HISS gives Ag interstitial near the amorphous HfO2/amorphous InGaZn4O7 interface (a-InGaZn4O7, 3.7 Å from interface 2, bonding 4 O (charge +5) / 3 O + 3 Zn (charge +1)) (remark: one site in one model; a metastable level in HSE06; the glass itself may hold the carrier; includes a wider rearrangement of the stack; the defect moves or rebonds away from this site; its depth differs with its charge) an E(+2/+1) − EV, with EV of amorphous InGaZn4O7 of 0.98 eV.

r2SCAN gives O interstitial near the amorphous Al2O3/amorphous InGaZn4O7 interface (6.7 Å from interface 1 on the amorphous InGaZn4O7 side, 2 O neighbours at q = +2, 1 Ga, 1 In and 2 Zn neighbours at q = -2) (remark: one site in one model; one charge is only metastable; the glass itself may hold the carrier; the same calculation in HSE06 missed its lab check) an E(+2/+1) − EV, with EV of amorphous InGaZn4O7 of -0.16 eV and an E(+2/0) − EV, with EV of amorphous InGaZn4O7 of -0.04 eV.